Calculated properties

| Compound | Case | Theory | Remark | Onset of the O K-edge absorption (where the cross-section reaches 0.25 Mb) [eV] | Centroid of the O K-edge absorption (over 528 to 548 eV) [eV] | Peak energy of the O K-edge absorption (1st of 3 peaks) [eV] | Peak energy of the O K-edge absorption (2nd of 3 peaks) [eV] | Peak energy of the O K-edge absorption (3rd of 3 peaks) [eV] |
|---|---|---|---|---|---|---|---|---|
| amorphous InGaZnO4 | O atom (neighbours Ga at 1.98 Å (which has 4 O), In at 2.13 Å (5 O), Zn at 2.16 Å (5 O), In at 2.20 Å (5 O); 2.27 Å from the defect) at an O vacancy (charge +2; the missing O was bonded to 1 In, 2 Ga and 1 Zn; nearest metals Ga at 2.3 Å, In at 2.4 Å, Ga at 2.5 Å, Ga at 2.8 Å and Zn at 2.9 Å), 1 eV broadening, energy scale calibrated to ZnO's measured peak | LAK with a full core hole on r2SCAN geometries | such values missed their lab check; a learned potential made the glass | 531.57 | 538.80 | 533.1 | 538.9 | 545.3 |